Relaxed structures from a DFT study of a C vacancy near the interface of SiO2 on 4H-SiC(11-20)

They can include metastable forms and reference structures, such as a clean host or a free molecule. Learned potentials proposed many of the starting structures, and made any amorphous part.

A periodic cell (C79H4O57Si106, charge -3, net moment 1 μB), relaxed in r2SCAN:
246
Lattice="10.6618 0 0 0 10.0772 0 0.455 0.5969 26.1351" pbc="T T T"
C 8.109 2.119 0.521
Si 2.816 0.156 0.63
C 2.827 2.084 0.585
C 6.427 9.524 0.616
Si 8.128 0.211 0.724
Si 4.575 5.194 0.736
C 4.56 7.083 0.656
C 10.057 7.225 0.739
Si 6.353 7.627 0.674
Si 1.025 2.639 0.79
Si 6.333 2.727 0.785
C 0.94 4.535 0.783
C 6.342 4.6 0.82
Si 9.927 5.354 0.803
C 1.095 9.518 0.758
Si 1.184 7.674 0.902
Si 0.141 0.173 2.246
Si 5.453 0.15 2.174
Si 3.701 2.672 2.207
Si 9.027 2.732 2.161
C 3.691 4.557 2.241
C 7.28 7.109 2.217
C 3.681 9.624 2.182
C 9.027 9.662 2.223
C 5.466 2.04 2.257
C 0.125 2.059 2.267
C 9.033 4.624 2.273
Si 1.919 5.168 2.309
Si 7.254 5.226 2.328
Si 3.729 7.723 2.269
Si 9.056 7.775 2.251
C 1.992 7.038 2.374
C 2.798 2.062 3.736
C 8.137 2.091 3.72
C 6.37 9.62 3.708
Si 2.817 0.167 3.782
Si 8.137 0.194 3.774
Si 1.023 2.683 3.818
Si 6.351 2.681 3.806
C 1.023 4.567 3.823
C 6.353 4.572 3.815
Si 4.583 5.212 3.807
Si 9.918 5.218 3.826
C 4.621 7.106 3.773
C 9.928 7.119 3.783
Si 1.051 7.728 3.848
Si 6.386 7.738 3.781
C 1.042 9.614 3.765
Si 0.167 0.17 5.344
Si 5.461 0.157 5.301
C 0.131 2.063 5.327
C 5.463 2.057 5.315
Si 3.678 2.687 5.317
Si 9.023 2.692 5.311
C 3.693 4.58 5.317
C 9.024 4.582 5.335
C 7.269 7.1 5.302
Si 3.713 7.749 5.347
Si 9.032 7.745 5.332
C 3.7 9.619 5.281
C 9.037 9.632 5.291
Si 1.924 5.213 5.362
Si 7.244 5.21 5.354
C 1.931 7.108 5.356
Si 8.119 0.166 6.843
C 2.787 2.101 6.821
C 8.127 2.064 6.836
C 4.596 7.099 6.841
Si 6.347 7.738 6.845
C 6.386 9.606 6.791
Si 1.036 2.693 6.87
Si 6.336 2.666 6.884
C 1.024 4.588 6.88
C 6.353 4.568 6.868
Si 4.578 5.233 6.874
Si 9.921 5.223 6.876
C 9.921 7.115 6.857
Si 1.056 7.757 6.902
C 1.039 9.629 6.865
Si 2.943 0.164 7.043
Si 5.222 10.092 8.292
C 5.444 2.038 8.39
C 10.788 2.066 8.406
Si 3.679 2.677 8.377
Si 9.015 2.684 8.386
C 3.691 4.579 8.397
C 9.019 4.577 8.394
Si 1.934 5.245 8.412
Si 7.238 5.207 8.401
C 1.936 7.125 8.412
C 7.245 7.102 8.383
Si 9.016 7.735 8.39
Si 3.765 7.989 8.437
C 9.005 9.619 8.38
Si 10.795 10.241 8.396
Si 2.816 10.141 9.745
C 2.777 2.051 9.905
C 8.113 2.058 9.922
Si 1.03 2.68 9.947
Si 6.325 2.659 9.909
C 1.026 4.577 9.946
C 6.355 4.559 9.937
Si 4.58 5.212 9.925
Si 9.919 5.211 9.919
C 4.603 7.07 9.936
C 9.914 7.101 9.927
Si 1.033 7.745 9.919
Si 6.343 7.739 9.914
C 6.327 9.612 9.916
Si 8.082 10.237 9.905
C 0.964 9.62 9.956
Si 3.647 2.659 11.414
Si 8.993 2.683 11.45
Si 3.704 7.723 11.415
Si 5.417 10.234 11.427
C 5.432 2.055 11.48
C 10.76 2.077 11.518
C 3.688 4.548 11.469
C 9.026 4.572 11.459
Si 1.929 5.208 11.468
Si 7.246 5.202 11.453
C 1.924 7.102 11.466
C 7.278 7.096 11.452
Si 9.038 7.738 11.452
C 3.665 9.598 11.473
C 8.986 9.62 11.464
Si 10.768 10.252 11.465
C 2.721 2.025 12.921
C 4.638 7.029 12.918
Si 6.37 7.736 12.943
C 8.069 2.04 12.998
Si 1.009 2.717 13.05
Si 6.312 2.676 13.02
C 6.367 4.562 13.026
Si 4.586 5.156 12.99
Si 9.941 5.226 12.96
C 9.946 7.107 13.011
Si 1.066 7.742 12.998
C 0.986 9.614 13.021
C 6.289 9.624 12.996
Si 2.758 10.222 12.97
Si 8.064 10.216 12.978
C 1.07 4.617 13.056
Si 3.551 2.584 14.428
Si 8.958 2.723 14.432
Si 3.847 7.679 14.399
C 9.024 4.605 14.484
Si 7.271 5.295 14.49
C 2.062 7.201 14.542
C 7.252 7.155 14.507
Si 9.011 7.7 14.519
C 3.701 9.519 14.497
C 8.975 9.554 14.473
Si 10.687 10.208 14.504
C 5.34 2.032 14.564
C 10.702 2.03 14.587
C 3.71 4.491 14.595
Si 1.978 5.32 14.591
Si 5.431 10.213 14.568
H 8.481 9.928 15.376
H 2.871 2.084 15.641
O 0.95 5.055 15.838
O 4.744 7.261 15.757
O 3.052 9.463 15.848
O 6.181 9.466 15.849
O 5.47 2.692 15.884
O 6.423 5.009 15.871
Si 10.003 5.313 15.904
O 9.684 6.922 15.866
Si 1.77 8.405 15.948
O 0.546 9.466 15.878
O 8.434 2.341 15.973
O 0.326 2.422 16.009
Si 4.976 4.279 15.969
Si 6.281 7.819 15.957
Si 9.67 2.811 16.931
O 9.594 4.429 17.228
O 4.355 4.604 17.429
O 6.924 7.494 17.437
O 1.638 7.606 17.354
O 9.66 2.078 18.348
Si 1.729 7.792 18.939
Si 7.159 8.129 18.907
Si 4.559 4.271 18.976
O 8.607 8.879 18.986
O 3.312 8.021 19.223
O 5.859 9.075 19.165
O 4.032 2.795 19.3
O 6.123 4.328 19.368
O 0.639 8.923 19.371
O 3.682 10.419 19.633
O 1.399 6.476 19.84
Si 9.313 2.12 19.913
O 3.742 5.298 19.9
Si 4.403 9.02 19.857
Si 9.838 9.213 20.007
O 7.191 7.09 20.145
O 7.762 2.453 20.181
Si 3.309 1.744 20.255
O 1.721 2.013 20.257
O 9.693 0.669 20.47
O 10.17 3.21 20.741
Si 6.872 3.704 20.66
Si 2.467 5.706 20.794
Si 0.991 2.986 21.323
O 7.744 4.875 21.331
O 1.738 4.414 21.413
O 9.736 8.406 21.394
O 4.595 8.65 21.418
Si 7.177 6.361 21.589
O 3.732 1.775 21.81
O 5.798 3.263 21.759
O 3.023 6.616 22.017
O 5.657 6.361 22.16
Si 4.412 7.373 22.398
Si 5.009 2.214 22.685
O 8.113 7.016 22.727
O 1.02 2.303 22.796
Si 8.998 8.364 22.829
O 5.927 0.939 22.979
O 8.003 9.597 23.111
Si 7.215 0.675 23.934
O 8.093 2.043 23.921
O 4.41 7.896 23.913
O 4.535 2.907 24.043
O 10.05 3.776 24.044
O 10.14 8.287 23.97
Si 0.869 3.141 24.181
O 2.239 4.024 24.33
O 7.609 4.573 24.434
Si 8.656 3.312 24.77
Si 3.644 3.669 25.148
Si 3.97 8.356 25.399
Si 10.308 8.983 25.425
O 6.487 10.469 25.371
O 4.329 5.101 25.529
Si 7.775 5.796 25.527
O 7.457 7.419 25.46
O 0.966 9.965 25.526
O 3.872 9.995 25.465
O 9.146 10.118 25.514
O 0.768 2.46 25.641
H 6.03 2.897 25.741
O 9.388 5.649 25.687
O 2.477 7.75 25.701
H 1.923 5.532 26.052

A periodic cell (C79H4O57Si106, charge -2), relaxed in r2SCAN:
246
Lattice="10.6618 0 0 0 10.0772 0 0.455 0.5969 26.1351" pbc="T T T"
C 8.074 2.142 0.526
Si 2.775 0.183 0.643
C 2.796 2.109 0.587
C 6.386 9.548 0.634
Si 8.087 0.238 0.73
Si 4.542 5.219 0.737
C 4.522 7.109 0.673
C 10.019 7.252 0.748
Si 6.314 7.653 0.684
Si 0.991 2.664 0.78
Si 6.3 2.753 0.785
C 0.905 4.561 0.78
C 6.309 4.626 0.824
Si 9.892 5.381 0.798
C 1.053 9.545 0.761
Si 1.145 7.7 0.902
Si 0.095 0.2 2.238
Si 5.409 0.18 2.192
Si 3.668 2.7 2.201
Si 8.992 2.758 2.153
C 3.658 4.586 2.247
C 7.237 7.139 2.235
C 3.636 9.649 2.216
C 8.98 9.688 2.236
C 0.091 2.084 2.261
C 5.432 2.069 2.265
C 8.999 4.65 2.272
Si 1.884 5.192 2.301
Si 7.22 5.255 2.326
Si 3.687 7.748 2.28
Si 9.014 7.801 2.253
C 1.951 7.062 2.377
C 2.768 2.093 3.739
C 8.101 2.116 3.72
C 6.309 9.652 3.747
Si 2.766 0.2 3.799
Si 8.079 0.222 3.777
Si 0.987 2.706 3.807
Si 6.32 2.713 3.804
C 0.991 4.589 3.819
C 6.321 4.606 3.82
Si 4.552 5.244 3.803
Si 9.884 5.241 3.821
C 4.577 7.142 3.799
C 9.883 7.143 3.79
Si 1.006 7.749 3.843
Si 6.342 7.771 3.794
C 0.991 9.636 3.763
Si 5.412 0.2 5.346
Si 10.739 0.183 5.312
C 0.097 2.075 5.314
C 5.44 2.096 5.329
Si 3.659 2.729 5.301
Si 8.995 2.714 5.301
C 3.673 4.622 5.323
C 8.991 4.604 5.331
C 7.212 7.141 5.328
Si 8.985 7.762 5.336
C 8.952 9.648 5.299
Si 1.894 5.229 5.351
Si 7.216 5.246 5.352
C 1.895 7.122 5.35
Si 3.664 7.775 5.365
C 3.643 9.655 5.351
C 2.767 2.136 6.8
C 8.117 2.083 6.835
C 9.887 7.116 6.849
C 0.941 9.621 6.806
Si 8.077 0.188 6.872
Si 1.003 2.704 6.853
Si 6.348 2.723 6.872
C 0.998 4.583 6.86
C 6.338 4.615 6.868
Si 9.897 5.225 6.868
Si 4.557 5.26 6.884
C 4.538 7.169 6.901
Si 1.005 7.741 6.882
Si 6.313 7.769 6.89
C 6.285 9.649 6.889
Si 2.707 0.236 6.956
C 5.5 2.128 8.398
C 10.791 2.051 8.387
Si 3.694 2.699 8.361
Si 9.025 2.683 8.387
C 3.692 4.586 8.388
C 9.021 4.573 8.391
Si 1.906 5.188 8.402
Si 7.247 5.215 8.406
C 1.87 7.045 8.39
C 7.246 7.106 8.388
Si 9.017 7.732 8.398
C 9.005 9.617 8.374
Si 10.792 10.225 8.384
Si 5.396 0.229 8.522
Si 3.616 7.776 8.52
Si 3.112 10.005 9.391
C 2.839 1.995 9.832
C 8.15 2.047 9.926
Si 1.079 2.624 9.919
Si 6.378 2.683 9.94
C 1.044 4.53 9.938
C 6.389 4.562 9.946
Si 4.605 5.173 9.934
Si 9.939 5.186 9.92
C 4.628 7.029 9.937
C 9.925 7.077 9.921
Si 1.038 7.724 9.914
Si 6.375 7.72 9.932
C 1.07 9.582 9.855
Si 8.163 10.227 9.932
C 6.426 9.602 9.962
Si 3.689 2.603 11.371
Si 9.049 2.659 11.45
C 1.956 7.069 11.445
Si 3.741 7.694 11.425
C 3.746 9.549 11.393
C 9.079 9.6 11.45
Si 0.217 10.216 11.411
C 5.48 2.031 11.476
C 10.817 2.042 11.493
C 3.717 4.504 11.455
C 9.062 4.549 11.458
Si 1.959 5.173 11.457
Si 7.286 5.188 11.466
C 7.311 7.082 11.456
Si 9.079 7.717 11.456
Si 5.473 10.207 11.454
C 2.771 1.986 12.883
C 4.682 6.986 12.91
Si 2.824 10.18 12.894
C 8.12 2.015 12.987
Si 1.06 2.683 13.033
Si 6.361 2.65 13.023
C 6.409 4.534 13.023
C 1.111 4.585 13.043
Si 4.622 5.114 12.986
Si 9.983 5.2 12.96
C 9.987 7.081 13.004
Si 1.111 7.711 12.987
Si 6.41 7.71 12.955
C 1.053 9.581 12.983
C 6.358 9.599 12.999
Si 8.136 10.194 12.971
Si 3.594 2.543 14.403
Si 9.009 2.697 14.424
Si 3.891 7.644 14.388
C 3.764 9.485 14.441
C 9.066 4.579 14.478
Si 7.311 5.267 14.494
C 7.295 7.128 14.513
C 2.106 7.17 14.528
Si 9.056 7.673 14.52
C 9.036 9.526 14.458
Si 10.748 10.184 14.474
C 5.385 2.002 14.561
C 10.753 2.003 14.57
C 3.748 4.452 14.58
Si 2.02 5.288 14.582
Si 5.487 10.185 14.565
H 8.551 9.914 15.361
H 2.898 2.039 15.604
O 4.78 7.235 15.749
O 0.994 5.025 15.827
O 3.089 9.46 15.778
O 5.498 2.657 15.882
O 6.456 4.973 15.865
Si 10.048 5.284 15.902
O 9.731 6.894 15.861
Si 1.818 8.388 15.929
O 0.594 9.446 15.851
O 6.223 9.437 15.85
O 8.478 2.31 15.956
O 0.369 2.391 15.994
Si 5.008 4.246 15.966
Si 6.317 7.79 15.965
Si 9.712 2.777 16.922
O 9.638 4.395 17.218
O 1.682 7.614 17.345
O 4.377 4.589 17.414
O 6.946 7.459 17.445
O 9.681 2.047 18.338
Si 1.726 7.805 18.934
Si 7.164 8.108 18.915
Si 4.561 4.295 18.974
O 8.601 8.872 18.989
O 3.294 8.068 19.244
O 5.861 9.047 19.155
O 3.975 2.852 19.323
O 6.124 4.324 19.368
O 0.621 8.921 19.358
O 3.757 10.462 19.636
O 1.401 6.481 19.828
Si 9.32 2.119 19.902
O 3.77 5.367 19.871
Si 4.415 9.034 19.867
Si 9.828 9.216 20.009
O 7.771 2.462 20.166
O 7.192 7.079 20.162
Si 3.302 1.758 20.265
O 1.704 1.966 20.265
O 9.684 0.671 20.476
O 10.178 3.222 20.714
Si 6.874 3.701 20.659
Si 2.481 5.718 20.773
Si 0.994 2.986 21.303
O 1.78 4.396 21.365
O 7.732 4.869 21.354
O 9.719 8.416 21.402
O 4.602 8.658 21.428
Si 7.168 6.357 21.607
O 3.703 1.799 21.827
O 5.797 3.248 21.752
O 3.018 6.62 22.015
O 5.651 6.368 22.187
Si 4.402 7.381 22.404
Si 4.988 2.228 22.689
O 8.103 7.018 22.746
O 0.994 2.332 22.791
Si 8.974 8.376 22.831
O 5.886 0.942 23.003
O 7.972 9.602 23.131
Si 7.18 0.684 23.944
O 8.057 2.054 23.932
O 4.381 7.913 23.922
O 4.52 2.942 24.043
O 10.015 3.797 24.048
O 10.114 8.308 23.979
Si 0.837 3.165 24.171
O 2.207 4.049 24.334
O 7.571 4.59 24.442
Si 8.62 3.33 24.765
Si 3.616 3.695 25.139
Si 3.937 8.377 25.402
Si 10.272 9.007 25.426
O 6.451 10.495 25.391
O 4.293 5.127 25.538
Si 7.74 5.821 25.524
O 7.42 7.446 25.476
O 0.934 9.987 25.531
O 3.845 10.017 25.494
O 9.111 10.139 25.53
O 0.738 2.482 25.636
H 5.99 2.917 25.749
O 9.353 5.679 25.685
O 2.443 7.775 25.708
H 1.887 5.558 26.047

A periodic cell (C79H4O57Si106, charge -2), relaxed in r2SCAN:
246
Lattice="10.6618 0 0 0 10.0772 0 0.455 0.5969 26.1351" pbc="T T T"
C 8.132 2.089 0.527
C 2.85 2.047 0.603
C 6.448 9.494 0.615
Si 2.838 0.122 0.656
Si 8.153 0.182 0.724
Si 4.595 5.157 0.739
C 4.578 7.047 0.66
C 10.078 7.192 0.739
Si 6.37 7.597 0.668
Si 1.048 2.603 0.796
Si 6.355 2.696 0.786
C 0.959 4.499 0.788
C 6.362 4.567 0.822
Si 9.947 5.322 0.799
C 1.12 9.482 0.776
Si 1.203 7.638 0.905
Si 5.48 0.119 2.176
Si 3.722 2.631 2.223
Si 9.053 2.701 2.159
C 3.708 4.516 2.248
C 7.3 7.079 2.214
Si 9.077 7.744 2.244
C 3.708 9.588 2.219
C 9.056 9.631 2.228
Si 0.171 0.139 2.261
C 0.151 2.024 2.28
C 5.491 2.008 2.265
C 9.054 4.593 2.274
Si 1.938 5.131 2.31
Si 7.274 5.196 2.321
Si 3.748 7.686 2.268
C 2.01 7.001 2.379
C 8.166 2.061 3.726
C 6.406 9.59 3.71
Si 2.853 0.123 3.838
Si 8.175 0.167 3.772
C 2.825 2.018 3.767
Si 1.05 2.644 3.827
Si 6.377 2.651 3.803
C 1.042 4.53 3.829
C 6.374 4.542 3.815
Si 4.598 5.163 3.804
Si 9.94 5.188 3.82
C 4.639 7.058 3.766
C 9.945 7.089 3.784
Si 1.07 7.692 3.849
Si 6.401 7.709 3.765
C 1.075 9.576 3.792
Si 5.487 0.128 5.286
C 0.168 2.026 5.346
C 5.494 2.03 5.322
Si 9.058 2.666 5.306
C 3.703 4.522 5.325
C 9.041 4.556 5.331
Si 7.266 5.195 5.338
C 7.28 7.088 5.296
Si 3.73 7.714 5.316
Si 9.048 7.722 5.321
C 3.753 9.565 5.344
C 9.081 9.609 5.301
Si 0.227 0.133 5.377
Si 3.699 2.612 5.359
Si 1.937 5.173 5.364
C 1.943 7.071 5.366
Si 8.162 0.158 6.826
C 8.15 2.055 6.834
Si 4.594 5.181 6.849
C 4.618 7.037 6.803
Si 6.364 7.724 6.826
C 6.427 9.605 6.784
C 2.84 2.007 6.905
Si 1.076 2.629 6.895
Si 6.377 2.688 6.855
C 1.031 4.535 6.88
C 6.376 4.568 6.857
Si 9.926 5.193 6.868
C 9.909 7.086 6.854
Si 1.028 7.726 6.89
C 1.07 9.582 6.932
Si 3.109 10.011 7.381
Si 5.392 0.237 8.228
Si 3.609 7.777 8.236
C 5.492 2.134 8.389
C 10.784 2.058 8.424
Si 3.685 2.705 8.389
Si 9.019 2.689 8.385
C 3.685 4.592 8.394
C 9.014 4.579 8.395
Si 1.899 5.194 8.411
Si 7.24 5.22 8.39
C 1.863 7.052 8.411
C 7.238 7.111 8.372
Si 9.009 7.738 8.378
C 8.996 9.622 8.385
Si 10.783 10.232 8.401
Si 2.686 0.239 9.797
C 4.536 7.169 9.842
C 2.753 2.139 9.936
C 8.103 2.088 9.926
Si 6.335 2.729 9.922
C 6.337 4.62 9.934
Si 9.895 5.23 9.921
Si 4.555 5.261 9.9
C 9.887 7.12 9.926
Si 0.999 7.75 9.922
Si 6.311 7.774 9.867
C 6.269 9.656 9.855
Si 8.064 10.268 9.886
Si 0.991 2.713 9.962
C 0.996 4.591 9.959
C 0.923 9.634 9.98
Si 3.634 2.731 11.431
C 7.231 7.146 11.422
Si 3.661 7.769 11.373
Si 9.002 7.769 11.442
C 3.623 9.651 11.387
Si 5.383 10.29 11.393
C 5.412 2.108 11.467
C 10.733 2.103 11.527
Si 8.972 2.718 11.459
C 3.672 4.615 11.46
C 8.999 4.609 11.459
Si 1.901 5.242 11.472
Si 7.223 5.251 11.452
C 1.894 7.134 11.459
C 8.935 9.651 11.454
Si 10.716 10.279 11.478
C 2.701 2.074 12.919
C 4.607 7.085 12.873
Si 6.338 7.784 12.923
Si 2.723 10.27 12.933
C 8.043 2.082 12.999
Si 6.29 2.724 13.018
C 6.341 4.611 13.018
Si 4.563 5.21 12.988
Si 9.914 5.264 12.963
C 9.912 7.146 12.999
Si 1.034 7.779 12.994
C 0.954 9.653 13.018
C 6.248 9.671 12.959
Si 8.027 10.26 12.972
Si 0.982 2.755 13.058
C 1.046 4.654 13.055
Si 3.529 2.632 14.433
Si 8.934 2.763 14.441
Si 3.816 7.722 14.367
C 3.676 9.561 14.444
C 8.997 4.645 14.481
Si 7.246 5.34 14.486
C 2.035 7.242 14.525
C 7.218 7.202 14.485
Si 8.979 7.741 14.513
C 8.94 9.596 14.462
Si 10.656 10.247 14.511
Si 5.399 10.26 14.544
C 5.315 2.078 14.552
C 10.681 2.069 14.592
C 3.69 4.54 14.591
Si 1.953 5.363 14.593
H 8.448 9.969 15.367
H 2.849 2.137 15.647
O 4.712 7.31 15.722
O 0.922 5.102 15.833
O 2.997 9.54 15.769
O 6.149 9.511 15.816
O 5.457 2.734 15.867
O 6.398 5.06 15.864
Si 9.974 5.353 15.907
O 9.651 6.962 15.855
Si 6.251 7.864 15.944
Si 1.745 8.447 15.935
O 0.501 9.487 15.879
O 8.416 2.378 15.977
O 0.306 2.465 16.006
Si 4.957 4.32 15.975
Si 9.652 2.849 16.941
O 9.569 4.468 17.225
O 1.665 7.643 17.335
O 4.342 4.625 17.436
O 6.898 7.54 17.415
O 9.657 2.112 18.351
Si 1.747 7.791 18.93
Si 7.154 8.145 18.903
Si 4.557 4.256 18.98
O 8.612 8.874 18.974
O 3.334 8.001 19.216
O 5.861 9.097 19.171
O 4.046 2.767 19.267
O 6.122 4.313 19.36
O 0.648 8.914 19.357
O 3.645 10.401 19.626
O 1.411 6.465 19.813
Si 9.313 2.12 19.921
O 3.736 5.26 19.92
Si 4.402 9.021 19.86
Si 9.848 9.205 19.996
O 7.184 7.087 20.122
Si 3.31 1.74 20.244
O 7.76 2.441 20.185
O 1.728 2.042 20.25
O 9.706 0.662 20.448
Si 6.873 3.697 20.657
O 10.164 3.202 20.761
Si 2.461 5.702 20.797
Si 0.992 2.991 21.333
O 7.747 4.875 21.312
O 1.714 4.43 21.436
O 9.75 8.402 21.385
O 4.595 8.656 21.421
Si 7.18 6.36 21.571
O 3.751 1.766 21.794
O 5.806 3.263 21.766
O 3.022 6.625 22.009
O 5.661 6.362 22.144
Si 4.416 7.371 22.391
Si 5.023 2.197 22.679
O 8.123 7.006 22.709
O 1.04 2.286 22.796
Si 9.015 8.348 22.821
O 5.945 0.923 22.973
O 8.022 9.578 23.115
Si 7.228 0.655 23.93
O 8.115 2.016 23.926
O 4.423 7.879 23.913
O 10.158 8.264 23.966
O 4.549 2.865 24.051
O 10.074 3.751 24.058
Si 0.89 3.111 24.188
O 2.26 3.991 24.348
O 7.626 4.542 24.436
Si 8.677 3.285 24.771
Si 3.666 3.631 25.156
Si 3.989 8.325 25.402
Si 10.332 8.953 25.422
O 6.509 10.447 25.373
O 4.35 5.063 25.539
Si 7.792 5.765 25.524
O 7.472 7.388 25.458
O 0.993 9.933 25.543
O 3.902 9.963 25.497
O 9.174 10.088 25.52
O 0.79 2.424 25.649
H 6.049 2.86 25.746
O 9.404 5.62 25.69
O 2.497 7.717 25.707
H 1.945 5.495 26.057

A periodic cell (C79H4O57Si106, charge -2), relaxed in r2SCAN:
246
Lattice="10.6618 0 0 0 10.0772 0 0.455 0.5969 26.1351" pbc="T T T"
C 8.106 2.116 0.51
Si 2.809 0.155 0.599
C 2.825 2.082 0.573
C 4.555 7.08 0.64
C 6.423 9.52 0.603
Si 8.123 0.21 0.705
Si 4.573 5.191 0.719
C 10.052 7.223 0.727
Si 6.348 7.624 0.658
C 1.088 9.517 0.736
Si 1.022 2.638 0.773
Si 6.33 2.725 0.769
C 0.936 4.533 0.771
C 6.339 4.597 0.809
Si 9.923 5.353 0.786
Si 1.179 7.672 0.882
Si 9.024 2.731 2.142
Si 5.447 0.148 2.153
Si 0.132 0.172 2.218
C 5.464 2.038 2.248
Si 3.7 2.673 2.188
C 3.688 4.554 2.23
C 7.275 7.107 2.206
Si 3.724 7.716 2.244
Si 9.051 7.772 2.232
C 3.676 9.62 2.151
C 9.019 9.66 2.209
C 0.123 2.058 2.255
C 9.03 4.622 2.262
Si 1.915 5.167 2.292
Si 7.25 5.224 2.312
C 1.986 7.037 2.357
Si 2.809 0.173 3.721
C 2.798 2.067 3.729
C 8.136 2.088 3.711
C 1.035 9.613 3.741
C 6.359 9.614 3.699
Si 8.126 0.193 3.75
Si 1.019 2.687 3.799
Si 6.352 2.681 3.788
C 1.021 4.568 3.812
C 6.351 4.569 3.808
Si 4.578 5.2 3.792
Si 9.915 5.217 3.811
C 4.614 7.094 3.75
C 9.923 7.117 3.77
Si 1.046 7.724 3.827
Si 6.379 7.729 3.763
C 3.699 9.613 5.206
Si 0.128 0.174 5.294
Si 5.469 0.159 5.28
C 0.135 2.067 5.318
C 5.469 2.055 5.308
Si 3.687 2.67 5.314
Si 9.024 2.698 5.296
C 3.692 4.577 5.327
C 9.022 4.581 5.326
Si 1.921 5.213 5.348
Si 7.241 5.208 5.345
C 1.925 7.108 5.343
C 7.263 7.099 5.292
Si 3.716 7.734 5.315
Si 9.025 7.737 5.313
C 9.021 9.629 5.266
Si 8.147 0.174 6.826
C 2.809 2.004 6.844
C 8.133 2.072 6.833
C 9.905 7.104 6.843
C 4.59 7.173 6.835
Si 6.35 7.736 6.832
C 0.959 9.618 6.814
C 6.415 9.615 6.781
Si 2.798 10.098 6.824
Si 1.042 2.674 6.871
Si 6.34 2.67 6.869
C 1.039 4.579 6.877
C 6.344 4.577 6.871
Si 9.922 5.212 6.866
Si 4.569 5.281 6.881
Si 1.028 7.739 6.885
C 5.446 1.999 8.393
C 10.793 2.062 8.405
Si 3.687 2.656 8.377
Si 9.021 2.692 8.386
C 3.694 4.576 8.391
C 9.026 4.579 8.392
Si 7.245 5.216 8.397
Si 1.949 5.283 8.405
C 7.247 7.11 8.38
C 1.919 7.18 8.402
Si 9.02 7.729 8.388
Si 3.7 8.385 8.387
C 9.015 9.62 8.382
Si 5.479 10.091 8.378
Si 10.793 10.242 8.393
C 2.802 1.996 9.893
C 8.126 2.07 9.927
Si 1.038 2.675 9.943
Si 6.334 2.67 9.927
C 1.045 4.58 9.938
C 6.35 4.577 9.93
Si 9.927 5.21 9.921
Si 4.574 5.277 9.901
C 9.911 7.1 9.932
C 4.591 7.173 9.906
Si 1.027 7.74 9.92
Si 6.355 7.736 9.927
Si 2.788 10.092 9.942
Si 8.141 10.248 9.936
C 0.951 9.623 9.973
C 6.408 9.617 9.971
Si 3.669 2.663 11.418
Si 3.718 7.723 11.43
C 5.449 2.06 11.491
C 10.777 2.086 11.521
Si 9.008 2.694 11.46
C 3.7 4.563 11.452
C 9.037 4.578 11.461
Si 1.937 5.218 11.471
Si 7.255 5.206 11.457
C 1.931 7.111 11.468
C 7.286 7.097 11.46
Si 9.048 7.736 11.465
C 9.011 9.624 11.489
Si 5.446 10.242 11.469
Si 10.775 10.262 11.494
C 3.686 9.602 11.555
C 2.738 2.039 12.925
C 4.648 7.029 12.928
C 8.086 2.045 13.004
Si 6.331 2.684 13.038
C 6.379 4.566 13.027
Si 4.596 5.157 12.995
Si 9.953 5.233 12.969
C 9.958 7.114 13.018
Si 1.079 7.747 13.01
Si 6.381 7.734 12.957
C 1.003 9.622 13.037
C 6.307 9.626 13.02
Si 2.77 10.236 13.035
Si 8.082 10.222 13.002
Si 1.023 2.729 13.062
C 1.083 4.625 13.057
Si 3.568 2.594 14.439
Si 8.974 2.729 14.442
Si 3.859 7.68 14.415
C 9.038 4.609 14.487
Si 7.285 5.298 14.496
C 2.074 7.206 14.55
C 7.266 7.157 14.514
Si 9.024 7.702 14.532
C 3.714 9.524 14.541
C 8.991 9.557 14.492
Si 10.701 10.214 14.524
C 5.357 2.037 14.576
C 10.719 2.036 14.595
C 3.724 4.496 14.597
Si 1.991 5.325 14.598
Si 5.447 10.216 14.599
H 8.498 9.928 15.397
H 2.878 2.08 15.641
O 0.963 5.053 15.838
O 4.761 7.254 15.762
O 5.472 2.696 15.895
O 6.438 5.006 15.872
Si 10.017 5.314 15.915
O 9.701 6.923 15.871
O 3.08 9.445 15.89
O 0.573 9.475 15.888
O 6.202 9.462 15.866
O 8.446 2.344 15.975
O 0.338 2.428 16.013
Si 4.987 4.287 15.981
Si 6.297 7.813 15.973
Si 1.783 8.399 15.972
Si 9.681 2.81 16.942
O 9.605 4.428 17.233
O 4.356 4.616 17.43
O 6.94 7.476 17.441
O 1.631 7.587 17.362
O 9.669 2.069 18.35
Si 1.725 7.783 18.949
Si 7.165 8.121 18.912
Si 4.556 4.27 18.979
O 8.608 8.878 18.98
O 3.308 8.016 19.22
O 5.858 9.06 19.152
O 4.022 2.794 19.285
O 6.12 4.323 19.363
O 0.638 8.919 19.37
O 3.691 10.415 19.624
O 1.393 6.468 19.848
Si 4.404 9.013 19.85
Si 9.312 2.111 19.916
O 3.739 5.296 19.901
Si 9.837 9.208 20.005
O 7.198 7.085 20.149
Si 3.305 1.739 20.242
O 1.716 2.002 20.245
O 7.76 2.444 20.169
O 9.691 0.661 20.474
O 10.167 3.203 20.742
Si 6.873 3.695 20.652
Si 2.463 5.696 20.799
Si 0.991 2.974 21.316
O 7.747 4.863 21.326
O 1.74 4.4 21.414
O 9.727 8.392 21.386
O 4.599 8.639 21.409
Si 7.178 6.347 21.588
O 3.724 1.776 21.799
O 5.798 3.255 21.751
O 3.021 6.607 22.02
O 5.657 6.345 22.153
Si 4.414 7.361 22.385
Si 5.003 2.208 22.671
O 8.11 7 22.732
O 1.018 2.289 22.789
Si 8.989 8.351 22.819
O 5.915 0.928 22.97
O 7.995 9.583 23.108
Si 7.204 0.666 23.919
O 8.084 2.033 23.913
O 4.418 7.886 23.902
O 4.533 2.901 24.034
O 10.046 3.768 24.034
O 10.135 8.277 23.959
Si 0.863 3.132 24.167
O 2.231 4.018 24.324
O 7.601 4.565 24.425
Si 8.65 3.305 24.751
Si 3.64 3.667 25.13
Si 3.967 8.351 25.376
Si 10.303 8.978 25.406
O 3.866 9.991 25.442
O 6.479 10.466 25.363
O 4.324 5.097 25.52
Si 7.772 5.792 25.509
O 7.455 7.416 25.451
O 0.964 9.959 25.507
O 9.145 10.114 25.503
O 0.763 2.455 25.632
H 6.023 2.889 25.732
O 9.384 5.645 25.675
O 2.475 7.745 25.687
H 1.919 5.53 26.039
